Calculated properties

Q: What does PBEsol+D3 give for an atomically thin sheet of PbHgSe2 in R3m, #160 (1L)?
A: The calculated minimum direct energy gap is 0.417 eV.